Computed values

formula & symmetry & case & theory & remark & result \\
\hline
LiNb$_3$O$_8$ & Cmcm & magnesium-on-lithium substitution & r2SCAN with HSE06 band edges & further charges may be stable & number of unpaired electrons per defect of charge +1 0.00; number of unpaired electrons per defect of charge 0 1 \\
gahnite (ZnAl$_2$O$_4$) & - & nitrogen-on-oxygen substitution & r2SCAN with HSE06 band edges & - & number of unpaired electrons per defect of charge +2 1; number of unpaired electrons per defect of charge +1 2; number of unpaired electrons per defect of charge 0 1; number of unpaired electrons per defect of charge -1 0.00 \\
Bi$_2$Mg$_4$O$_9$ & P$\bar{3}$c1 & lithium-on-magnesium substitution, site 4d at 1/3 2/3 0.31 & r2SCAN with HSE06 band edges & - & number of unpaired electrons per defect of charge +2 1; number of unpaired electrons per defect of charge +1 0.00; number of unpaired electrons per defect of charge 0 1; number of unpaired electrons per defect of charge -1 0.00 \\
BeGeN2 & I-42d & Ge vacancy & r2SCAN with HSE06 band edges & - & number of unpaired electrons per defect of charge -3 1; number of unpaired electrons per defect of charge -4 0.00 \\
MgGa2SnAs4 & I-42m & Sn vacancy & r2SCAN+rVV10 with HSE06 band edges & further charges may be stable & number of unpaired electrons per defect of charge +2 0.00; number of unpaired electrons per defect of charge 0 0.00; number of unpaired electrons per defect of charge -1 1; number of unpaired electrons per defect of charge -2 2 \\
Sr2VN3 & C2/c & interstitial Sr & r2SCAN with HSE06 band edges & further charges may be stable & number of unpaired electrons per defect of charge +2 0.00; number of unpaired electrons per defect of charge +1 1 \\
B-Ta$_2$O$_5$ & - & silicon-on-oxygen substitution, site 4e at 0 0.1 0.25 & r2SCAN with HSE06 band edges & - & number of unpaired electrons per defect of charge +4 0.00; number of unpaired electrons per defect of charge +2 0.00; number of unpaired electrons per defect of charge +1 1 \\
Ba$_3$ZnON$_2$ & P4/mmm & carbon-on-oxygen substitution & r2SCAN with HSE06 band edges & further charges may be stable & number of unpaired electrons per defect of charge 0 2; number of unpaired electrons per defect of charge -1 1 \\
MgCdZn2Se4 & I-42m & Cd vacancy & r2SCAN+rVV10 with HSE06 band edges & further charges may be stable & number of unpaired electrons per defect of charge +2 0.00; number of unpaired electrons per defect of charge -1 1; number of unpaired electrons per defect of charge -2 0.00 \\
Sr$_2$Bi$_2$O$_2$S$_3$ & C2/m & nitrogen-on-oxygen substitution & r2SCAN with HSE06 band edges & - & number of unpaired electrons per defect of charge +3 0.00; number of unpaired electrons per defect of charge 0 1; number of unpaired electrons per defect of charge -1 0.00 \\
InAlSb$_2$ & R3m & antimony on the indium site & r2SCAN+rVV10 with HSE06 band edges & - & number of unpaired electrons per defect of charge +2 0.00; number of unpaired electrons per defect of charge +1 1; number of unpaired electrons per defect of charge 0 0.00 \\
Bi$_6$MgO$_8$(SO$_4$)$_2$ & C2 & iron-on-magnesium substitution & r2SCAN with HSE06 band edges & - & number of unpaired electrons per defect of charge +2 4; number of unpaired electrons per defect of charge +1 5; number of unpaired electrons per defect of charge 0 4 \\
Ga$_7$BN$_8$ & Cm & interstitial gallium & r2SCAN with HSE06 band edges & further charges may be stable & number of unpaired electrons per defect of charge +3 0.00; number of unpaired electrons per defect of charge +2 1; number of unpaired electrons per defect of charge +1 0.00 \\
La$_6$MoO$_{12}$ & R$\bar{3}$ & molybdenum vacancy & r2SCAN with HSE06 band edges & - & number of unpaired electrons per defect of charge +4 0.00; number of unpaired electrons per defect of charge +2 2; number of unpaired electrons per defect of charge +1 1; number of unpaired electrons per defect of charge 0 2; number of unpaired electrons per defect of charge -2 0.00; number of unpaired electrons per defect of charge -3 1 \\
K$_3$P$_6$N$_{11}$ & P4$_1$32 & silicon-on-nitrogen substitution, site 12d at 0.12 0.2 0.45 & r2SCAN with HSE06 band edges & - & number of unpaired electrons per defect of charge +2 1; number of unpaired electrons per defect of charge +1 0.00; number of unpaired electrons per defect of charge 0 1; number of unpaired electrons per defect of charge -1 0.00 \\
In$_7$AlP$_8$ & F$\bar{4}$3m & phosphorus on the aluminum site & r2SCAN+rVV10 with HSE06 band edges & - & number of unpaired electrons per defect of charge +2 0.00; number of unpaired electrons per defect of charge +1 1; number of unpaired electrons per defect of charge 0 0.00; number of unpaired electrons per defect of charge -1 1 \\
Mg$_2$NbN$_3$ & C2/c & niobium vacancy & r2SCAN with HSE06 band edges & further charges may be stable & number of unpaired electrons per defect of charge +3 0.00; number of unpaired electrons per defect of charge +1 0.00; number of unpaired electrons per defect of charge -4 1; number of unpaired electrons per defect of charge -5 0.00 \\
Au$_2$(SeO$_3$)$_2$(SeO$_4$) & Cmc2$_1$ & chlorine-on-oxygen substitution, site 4a at 0 0.29 0.81 & r2SCAN+rVV10 with HSE06 band edges & - & number of unpaired electrons per defect of charge +1 0.00; number of unpaired electrons per defect of charge 0 1; number of unpaired electrons per defect of charge -1 0.00 \\
YWN$_3$ & P2$_1$/m & nitrogen vacancy, site 2e at 0.56 0.25 0.66 & r2SCAN with HSE06 band edges & further charges may be stable & number of unpaired electrons per defect of charge +3 0.00; number of unpaired electrons per defect of charge +2 1; number of unpaired electrons per defect of charge +1 0.00 \\
CaP$_4$O$_{11}$ & Cmce & lithium-on-calcium substitution & r2SCAN with HSE06 band edges & further charges may be stable & number of unpaired electrons per defect of charge 0 1; number of unpaired electrons per defect of charge -1 0.00 \\
Ti2O(PO4)2 & P-1 & Si on Ti's site, site 2i at 0.14 0.38 0.31 & r2SCAN with HSE06 band edges & - & number of unpaired electrons per defect of charge +1 1; number of unpaired electrons per defect of charge 0 0.00 \\
BaAg$_2$O$_2$ & I4$_1$/amd & interstitial barium & r2SCAN with HSE06 band edges & further charges may be stable & number of unpaired electrons per defect of charge +2 0.00; number of unpaired electrons per defect of charge +1 1; number of unpaired electrons per defect of charge 0 0.00 \\
Ag$_2$Ta$_4$O$_{11}$ & R$\bar{3}$c & tungsten-on-tantalum substitution, site 6b at 0 0 0 & r2SCAN with HSE06 band edges & - & number of unpaired electrons per defect of charge +1 0.00; number of unpaired electrons per defect of charge 0 1; number of unpaired electrons per defect of charge -1 2; number of unpaired electrons per defect of charge -2 3 \\
NdOCl & P4/nmm & oxygen on the chlorine site & r2SCAN with HSE06 band edges & - & number of unpaired electrons per defect of charge +2 1; number of unpaired electrons per defect of charge +1 0.00; number of unpaired electrons per defect of charge 0 1; number of unpaired electrons per defect of charge -1 0.00 \\
alpha-Si3N4 & P31c & B on Si's site, site 6c at 0.09 0.83 0.29 & r2SCAN with HSE06 band edges & - & number of unpaired electrons per defect of charge +1 2; number of unpaired electrons per defect of charge 0 1; number of unpaired electrons per defect of charge -1 0.00 \\
β-AlF$_3$ & - & interstitial fluorine & r2SCAN with HSE06 band edges & - & number of unpaired electrons per defect of charge +1 0.00; number of unpaired electrons per defect of charge 0 1; number of unpaired electrons per defect of charge -1 0.00 \\
half-Heusler TaPtGa & - & carbon-on-gallium substitution & r2SCAN with HSE06 band edges & further charges may be stable & number of unpaired electrons per defect of charge +1 0.00; number of unpaired electrons per defect of charge -2 1; number of unpaired electrons per defect of charge -3 0.00 \\
Ca$_4$TiN$_4$ & P$\bar{1}$ & lithium-on-calcium substitution, site 2i at 0.26 0.77 0.52 & r2SCAN with HSE06 band edges & further charges may be stable & number of unpaired electrons per defect of charge +1 0.00; number of unpaired electrons per defect of charge 0 1; number of unpaired electrons per defect of charge -1 0.00 \\
Tm4O4(BO3)Cl & P21/c & O on Cl's site & r2SCAN with HSE06 band edges & - & number of unpaired electrons per defect of charge +2 1; number of unpaired electrons per defect of charge +1 0.00; number of unpaired electrons per defect of charge 0 1; number of unpaired electrons per defect of charge -1 0.00 \\
Sr$_2$GaTaO$_6$ & I4/m & lanthanum-on-strontium substitution & r2SCAN with HSE06 band edges & further charges may be stable & number of unpaired electrons per defect of charge +1 0.00; number of unpaired electrons per defect of charge 0 1 \\
K$_2$Zr(BO$_3$)$_2$ & R$\bar{3}$m & boron vacancy & r2SCAN with HSE06 band edges & - & number of unpaired electrons per defect of charge +2 1; number of unpaired electrons per defect of charge +1 0.00; number of unpaired electrons per defect of charge -1 0.00; number of unpaired electrons per defect of charge -2 1; number of unpaired electrons per defect of charge -3 0.00 \\
wurtzite CdSe & P6$_3$mc & cadmium vacancy & r2SCAN+rVV10 with HSE06 band edges & further charges may be stable & number of unpaired electrons per defect of charge +2 0.00; number of unpaired electrons per defect of charge -1 1; number of unpaired electrons per defect of charge -2 0.00 \\